Computed values

Ca2PtRh3 in R-3m, external pressure of 5 GPa
functional: PBEsol+SOC
density of states within about 0.2 eV of the Fermi level: 0.801 states/eV per atom

Hf3Ti2In3 in Immm, +3.6% shear strain between [001] and [100]
functional: HSE
density of states within about 0.2 eV of the Fermi level: 0.528 states/eV per atom
energy relative to the unstrained cell: 6.214 meV/atom
shear stress: 2.714 GPa

Fe4GeHf5 in P4/mmm
functional: r²SCAN
remark: doubtful: a missing or small moment may come from starting with too little spin, or none
density of states within about 0.2 eV of the Fermi level: 0.376 states/eV per atom

CdNi5 in P-62m
functional: GGA-PBEsol
density of states within about 0.2 eV of the Fermi level: 1.500 states/eV per atom
spin polarisation near the Fermi level: -69.58 %
largest spin moment on one atom: 0.512 μB
magnetocrystalline anisotropy (positive for an easy axis): 0.007 meV/atom
magnetocrystalline anisotropy per volume (positive for an easy axis): 0.094 MJ/m³
orbital moment of the most magnetic element: 0.040 μB

Sn4Si2TeSe in P-6m2
functional: GGA-PBEsol
density of states within about 0.2 eV of the Fermi level: 0.418 states/eV per atom

Cu8Ta in I4/mmm
functional: r²SCAN
density of states within about 0.2 eV of the Fermi level: 0.358 states/eV per atom

BN2Sb in P21/m
functional: HSE06+D3(BJ)
remark: doubtful
density of states within about 0.2 eV of the Fermi level: 0.090 states/eV per atom

SnSi8C in R3m
functional: optB86b-vdW
density of states within about 0.2 eV of the Fermi level: 0.112 states/eV per atom